Computed values

compound; system; method; r(Ir-S) [angstrom]
gaseous IrS⁻; triplet, anion of: iridium monosulfide; ωB97X-D3(BJ); 2.073